Relaxed structures from a DFT study of the etch step (*Si)SiF3 + Br(g) → *Si• + SiBrF3(g) (Br• breaking the last Si-Si back bond; once the site has reacted with 2 F2) on Si(100)-(2×1), with one F on each dimer atom

They can include metastable forms and reference structures, such as a clean host or a free molecule. Learned potentials proposed many of the starting structures, and made any amorphous part.

A slab (BrF12H16Si56), relaxed in r2SCAN+rVV10 with the first 32 atoms held:
85
Lattice="10.8715 0 0 0 10.8715 0 0 0 25" pbc="T T F"
H 0.81 0.81 6
H 6.24 0.8 6
H 1.91 1.91 6
H 7.35 1.91 6
H 3.52 3.52 6
H 8.96 3.52 6
H 4.63 4.63 6
H 10.07 4.63 6
H 0.8 6.24 6
H 6.24 6.24 6
H 1.91 7.35 6
H 7.35 7.35 6
H 3.52 8.96 6
H 8.96 8.96 6
H 4.63 10.07 6
H 10.07 10.07 6
Si 0 0 6.93
Si 5.44 0 6.93
Si 2.72 2.72 6.93
Si 8.15 2.72 6.93
Si 0 5.44 6.93
Si 5.44 5.44 6.93
Si 2.72 8.15 6.93
Si 8.15 8.15 6.93
Si 4.08 1.36 8.29
Si 9.51 1.36 8.29
Si 1.36 4.08 8.29
Si 6.79 4.08 8.29
Si 4.08 6.79 8.29
Si 9.51 6.79 8.29
Si 1.36 9.51 8.29
Si 6.79 9.51 8.29
Si 8.136 0.014 9.649
Si 10.855 2.742 9.633
Si 5.427 8.155 9.648
Si 2.742 10.848 9.619
Si 5.457 2.708 9.653
Si 8.152 5.424 9.677
Si 2.695 5.46 9.653
Si 0.019 8.13 9.653
Si 1.337 1.321 10.89
Si 4.063 4.073 10.943
Si 9.495 9.488 10.942
Si 6.737 6.768 11.008
Si 4.102 9.534 11.023
Si 6.801 1.371 11.071
Si 9.543 4.087 11.068
Si 1.374 6.808 11.09
Si 2.722 2.645 12.2
Si 10.848 0.006 12.251
Si 8.15 8.123 12.292
Si 5.345 5.414 12.382
Si 2.746 8.226 12.423
Si 5.451 10.861 12.447
Si 8.161 2.763 12.456
Si 0.035 5.428 12.505
Si 9.543 1.311 13.719
Si 4.02 1.388 13.701
Si 1.394 3.86 13.671
Si 6.794 4.191 13.737
Si 6.895 9.492 13.74
Si 1.318 9.603 13.693
Si 9.475 6.841 13.757
Si 4.121 6.885 13.785
F 2.625 4.419 14.603
Si 10.399 8.706 14.925
Si 8.686 10.385 14.948
Si 2.217 0.498 14.96
Si 0.461 2.155 14.964
Si 5.503 2.709 15.003
Si 5.929 7.764 14.98
Si 7.842 6.354 15.415
F 1.247 6.28 15.489
F 6.486 1.627 15.649
Si 2.785 6.65 15.688
F 4.738 3.403 16.202
F 2.717 8.158 16.172
F 5.443 8.249 16.427
F 10.822 8.46 16.442
F 2.633 0.132 16.455
F 0.096 2.585 16.46
F 8.304 7.463 16.524
F 8.386 10.726 16.477
Br 8.115 4.542 16.723
F 3.357 5.794 16.868

A slab (BrF12H16Si56, net moment 1 μB), relaxed in r2SCAN+rVV10 with the first 32 atoms held:
85
Lattice="10.8715 0 0 0 10.8715 0 0 0 25" pbc="T T F"
H 0.81 0.81 6
H 6.24 0.8 6
H 1.91 1.91 6
H 7.35 1.91 6
H 3.52 3.52 6
H 8.96 3.52 6
H 4.63 4.63 6
H 10.07 4.63 6
H 0.8 6.24 6
H 6.24 6.24 6
H 1.91 7.35 6
H 7.35 7.35 6
H 3.52 8.96 6
H 8.96 8.96 6
H 4.63 10.07 6
H 10.07 10.07 6
Si 0 0 6.93
Si 5.44 0 6.93
Si 2.72 2.72 6.93
Si 8.15 2.72 6.93
Si 0 5.44 6.93
Si 5.44 5.44 6.93
Si 2.72 8.15 6.93
Si 8.15 8.15 6.93
Si 4.08 1.36 8.29
Si 9.51 1.36 8.29
Si 1.36 4.08 8.29
Si 6.79 4.08 8.29
Si 4.08 6.79 8.29
Si 9.51 6.79 8.29
Si 1.36 9.51 8.29
Si 6.79 9.51 8.29
Si 8.136 0.01 9.644
Si 10.855 2.744 9.631
Si 5.429 8.152 9.648
Si 2.743 10.846 9.616
Si 5.454 2.71 9.652
Si 8.153 5.426 9.675
Si 2.691 5.462 9.654
Si 0.021 8.129 9.653
Si 1.339 1.322 10.885
Si 4.059 4.077 10.946
Si 9.496 9.489 10.941
Si 6.744 6.77 11.012
Si 4.102 9.53 11.02
Si 6.801 1.366 11.058
Si 9.548 4.096 11.066
Si 1.371 6.808 11.098
Si 10.855 0.005 12.243
Si 2.716 2.647 12.197
Si 8.151 8.131 12.296
Si 8.179 2.741 12.422
Si 5.343 5.421 12.38
Si 2.75 8.225 12.425
Si 5.444 10.865 12.436
Si 0.025 5.436 12.516
Si 9.56 1.319 13.708
Si 4.004 1.378 13.697
Si 1.395 3.869 13.67
Si 6.752 4.107 13.682
Si 6.903 9.518 13.731
Si 1.326 9.612 13.691
Si 4.135 6.892 13.793
Si 9.484 6.874 13.779
F 2.636 4.437 14.586
Si 10.419 8.726 14.917
Si 8.7 10.403 14.939
Si 2.216 0.497 14.955
Si 0.47 2.164 14.961
Si 5.474 2.67 14.994
Si 5.934 7.807 14.982
F 1.258 6.289 15.492
Si 7.88 6.475 15.469
F 6.463 1.604 15.66
Si 2.796 6.656 15.694
F 4.732 3.402 16.187
F 2.729 8.163 16.183
F 5.441 8.294 16.426
F 10.839 8.483 16.437
F 2.633 0.135 16.452
F 0.085 2.589 16.455
F 8.398 10.744 16.468
Br 8.031 4.551 16.614
F 8.334 7.51 16.627
F 3.363 5.795 16.873

A slab (BrF12H16Si56), relaxed in r2SCAN+rVV10 with the first 32 atoms held:
85
Lattice="10.8715 0 0 0 10.8715 0 0 0 27.5" pbc="T T F"
H 0.81 0.81 6
H 6.24 0.8 6
H 1.91 1.91 6
H 7.35 1.91 6
H 3.52 3.52 6
H 8.96 3.52 6
H 4.63 4.63 6
H 10.07 4.63 6
H 0.8 6.24 6
H 6.24 6.24 6
H 1.91 7.35 6
H 7.35 7.35 6
H 3.52 8.96 6
H 8.96 8.96 6
H 4.63 10.07 6
H 10.07 10.07 6
Si 0 0 6.93
Si 5.44 0 6.93
Si 2.72 2.72 6.93
Si 8.15 2.72 6.93
Si 0 5.44 6.93
Si 5.44 5.44 6.93
Si 2.72 8.15 6.93
Si 8.15 8.15 6.93
Si 4.08 1.36 8.29
Si 9.51 1.36 8.29
Si 1.36 4.08 8.29
Si 6.79 4.08 8.29
Si 4.08 6.79 8.29
Si 9.51 6.79 8.29
Si 1.36 9.51 8.29
Si 6.79 9.51 8.29
Si 8.136 0.014 9.649
Si 10.855 2.742 9.633
Si 5.427 8.155 9.648
Si 2.742 10.848 9.619
Si 5.457 2.708 9.653
Si 8.152 5.424 9.677
Si 2.695 5.46 9.653
Si 0.019 8.13 9.653
Si 1.337 1.321 10.89
Si 4.063 4.073 10.943
Si 9.495 9.488 10.942
Si 6.737 6.768 11.008
Si 4.102 9.534 11.023
Si 6.801 1.371 11.071
Si 9.543 4.087 11.068
Si 1.374 6.808 11.09
Si 2.722 2.645 12.2
Si 10.848 0.006 12.251
Si 8.15 8.123 12.292
Si 5.345 5.414 12.382
Si 2.746 8.226 12.423
Si 5.451 10.861 12.447
Si 8.161 2.763 12.456
Si 0.035 5.428 12.505
Si 9.543 1.311 13.719
Si 4.02 1.388 13.701
Si 1.394 3.86 13.671
Si 6.794 4.191 13.737
Si 6.895 9.492 13.74
Si 1.318 9.603 13.693
Si 9.475 6.841 13.757
Si 4.121 6.885 13.785
F 2.625 4.419 14.603
Si 10.399 8.706 14.925
Si 8.686 10.385 14.948
Si 2.217 0.498 14.96
Si 0.461 2.155 14.964
Si 5.503 2.709 15.003
Si 5.929 7.764 14.98
Si 7.842 6.354 15.415
F 1.247 6.28 15.489
F 6.486 1.627 15.649
Si 2.785 6.65 15.688
F 4.738 3.403 16.202
F 2.717 8.158 16.172
F 5.443 8.249 16.427
F 10.822 8.459 16.442
F 2.633 0.132 16.455
F 0.096 2.585 16.461
F 8.304 7.463 16.524
F 8.386 10.726 16.477
Br 8.115 4.542 16.724
F 3.357 5.794 16.868

A slab (BrF12H16Si56, net moment 1 μB), relaxed in r2SCAN+rVV10 with the first 32 atoms held:
85
Lattice="10.8715 0 0 0 10.8715 0 0 0 27.5" pbc="T T F"
H 0.81 0.81 6
H 6.24 0.8 6
H 1.91 1.91 6
H 7.35 1.91 6
H 3.52 3.52 6
H 8.96 3.52 6
H 4.63 4.63 6
H 10.07 4.63 6
H 0.8 6.24 6
H 6.24 6.24 6
H 1.91 7.35 6
H 7.35 7.35 6
H 3.52 8.96 6
H 8.96 8.96 6
H 4.63 10.07 6
H 10.07 10.07 6
Si 0 0 6.93
Si 5.44 0 6.93
Si 2.72 2.72 6.93
Si 8.15 2.72 6.93
Si 0 5.44 6.93
Si 5.44 5.44 6.93
Si 2.72 8.15 6.93
Si 8.15 8.15 6.93
Si 4.08 1.36 8.29
Si 9.51 1.36 8.29
Si 1.36 4.08 8.29
Si 6.79 4.08 8.29
Si 4.08 6.79 8.29
Si 9.51 6.79 8.29
Si 1.36 9.51 8.29
Si 6.79 9.51 8.29
Si 8.136 0.009 9.644
Si 10.856 2.744 9.631
Si 5.43 8.152 9.648
Si 2.744 10.846 9.616
Si 5.453 2.711 9.652
Si 8.153 5.426 9.675
Si 2.691 5.462 9.655
Si 0.021 8.13 9.654
Si 1.34 1.323 10.885
Si 4.059 4.079 10.947
Si 9.496 9.489 10.942
Si 6.745 6.77 11.013
Si 4.103 9.53 11.021
Si 6.801 1.366 11.056
Si 9.548 4.096 11.066
Si 1.37 6.809 11.1
Si 10.857 0.005 12.242
Si 2.716 2.648 12.197
Si 8.151 8.132 12.299
Si 8.179 2.739 12.419
Si 5.345 5.421 12.381
Si 2.752 8.224 12.427
Si 5.444 10.867 12.435
Si 0.023 5.437 12.519
Si 9.563 1.321 13.705
Si 4.004 1.378 13.698
Si 1.395 3.871 13.669
Si 6.752 4.102 13.678
Si 6.904 9.522 13.73
Si 1.328 9.613 13.691
Si 4.139 6.894 13.795
Si 9.483 6.876 13.784
F 2.637 4.441 14.582
Si 10.421 8.729 14.916
Si 8.702 10.406 14.937
Si 2.216 0.498 14.956
Si 0.47 2.166 14.961
Si 5.473 2.671 14.993
Si 5.936 7.814 14.985
F 1.26 6.292 15.492
Si 7.882 6.491 15.482
F 6.46 1.607 15.666
Si 2.798 6.659 15.696
F 4.728 3.409 16.181
F 2.729 8.165 16.185
F 5.438 8.308 16.427
F 10.843 8.488 16.437
F 2.634 0.136 16.452
F 0.082 2.592 16.454
F 8.401 10.749 16.466
Br 8.017 4.572 16.633
F 8.338 7.531 16.635
F 3.364 5.797 16.875
